With PBEsol+DMFT, we obtain for cubic TiCrMnAl (F-43m) a largest persistent d-electron local moment in the paramagnet of 2.318 μB and an instantaneous d-shell moment (maximum over sites) of 2.913 μB.

With rVV10, we obtain for AlB7N4P4 (Cm) a volume per atom of 11 Å^3/atom.